DFT results

Crystal, Case, Method, Remark, "O K-edge XANES peak height (absolute cross section, peak 1 of 3) [Mb]", O K-edge absorption cross section at the 2nd of 3 peaks [Mb], O K-edge XANES intensity at the top of peak 3 of 3 (as a cross section) [Mb]
amorphous InGaZnO₄ (a-InGaZnO₄), "O atom (neighbours Ga at 1.82 Å (which has 4 O), Zn at 2.02 Å (5 O), In at 2.10 Å (6 O)), no defects, quench #5, broadening = 1 eV, energy calibrated to expt. ZnO peak", LAK with a full core hole on r²SCAN geometries, not checked against measurements; a learned potential made the glass, 0.97, 0.84, 0.50